Task: estimate the HSE06 result for H-substituted O site in an a-HfO2 stack with TiN(001) electrodes on both sides and 5.2 more O per square nanometre (in a-HfO2, 9.5 Å from the outermost atomic plane of the electrode at interface 1, coordinated by 4 Hf, 8.6×10¹³ cm⁻²) (remark: one site in one model).
Answer: charge state of the defect when the electrode sets the Fermi level 1 e, Bader electron transfer from the defect to the electrode 0.40, distance from the H atom to its nearest bonded neighbour, Hf 2.11 Å and Bader effective charge of the H atom (negative = electrons gained) -0.65 e